{"compound": "BeZn3S2Se2", "space_group": "Cmm2, #35", "system": "V(Se)^×, supercell size: 32 atoms, reference: pure elements", "method": "DFT-LDA", "remark": "doubtful: it includes the strain energy of another functional's geometry", "ΔEf [eV]": 3.8}
{"compound": "ScOCl", "system": "2D sheet", "method": "HISS", "ionization energy [eV]": 9.9}
{"compound": "CoPtNi3Al3", "space_group": "Pm, #6", "system": "Al(Ni)^× (site 2 of 3), 24 atoms/cell", "method": "DFT (PBEsol)", "electronic density of states near the Fermi level (within about 0.4 eV) [states/eV per atom]": 0.543}
{"compound": "Sr2Sc2Bi2S", "space_group": "I4/mmm", "system": "neutral S vacancy, 35-atom cell, from the pure elements", "method": "DFT (PBEsol)", "ΔEf [eV]": 3.8}
{"compound": "LaYSbO2(100) surface", "space_group": "I4mm, #107", "system": "3.9 Å slab", "method": "DFT (PBEsol)", "surface energy per unit area [J/m2]": 0.8}
{"compound": "TaIr3(0001) surface", "space_group": "R-3m, #166", "system": "4.5 Å slab", "method": "rev-vdW-DF2", "remark": "doubtful: it includes the strain energy of another functional's geometry", "surface energy per unit area [J/m2]": 2.9}
{"compound": "Hf3BSe3", "space_group": "P21/m, #11", "method": "SevenNet-l3i5 (machine-learned potential)", "formation enthalpy [eV/atom]": -1.2}
{"compound": "IrRh", "space_group": "R-3m", "method": "HISS", "electronic density of states near the Fermi level (within about 0.4 eV) [states/eV per atom]": 0.714}
{"compound": "Mn2Fe2Ni2Pd", "space_group": "Imm2", "method": "DFT (r2SCAN)", "remark": "doubtful", "mean atomic volume [A^3/atom]": 13}
{"compound": "Mg2CdO3(010) surface", "space_group": "Cc, #9", "system": "15.1 Å slab", "method": "HISS", "theoretical E_gap [eV]": 3.9}
{"compound": "Na2CaMgBr6", "space_group": "R3, #146", "method": "sX-LDA", "theoretical E_gap [eV]": 4.8}
{"compound": "Pt4SSe7", "space_group": "P3m1, #156", "system": "V(Se)^× (site 4 of 7), 36 atoms/cell", "method": "vdW-DF-C09", "electronic density of states near the Fermi level (within about 0.4 eV) [states/eV per atom]": 0.253}
{"compound": "GeSi3", "space_group": "P31m, #157", "system": "V(Ge)^× (site 1 of 2), 72 atoms/cell", "method": "DFT (PBEsol)", "remark": "doubtful", "net spin magnetisation per cell [Bohr magnetons]": 0.250, "maximum local spin moment [Bohr magnetons]": 0.044}
{"compound": "ZrTi2WN2(010) surface", "space_group": "Amm2, #38", "system": "6.9 Å slab", "method": "DFT (PBEsol)", "surface energy per unit area [J/m2]": 2.3}
{"compound": "In8P7N", "space_group": "P3m1, #156", "method": "MACE-MPA-0+D3(BJ) (machine-learned potential)", "mean atomic volume [A^3/atom]": 24}
{"compound": "ScSbSe", "space_group": "P4/nmm, #129", "method": "DFT (r2SCAN)", "mean atomic volume [A^3/atom]": 24}